Computed values

diamond cubic Si (Fd-3m), In on Si's site next to a vacancy of Si, charge -1, spin 1, about D3d symmetry, nucleus: Si with 4 Si at 2.36 to 2.38 Å, 3.94 Å from the atom with the most spin, mean of 6 alike by r²SCAN on HSE06 geometries (remark: the isotropic part lacks core polarization) -> A_iso(²⁹Si) -6.05 MHz, ²⁹Si anisotropic hyperfine parameter b (with A∥ = a + 2b) -0.92 MHz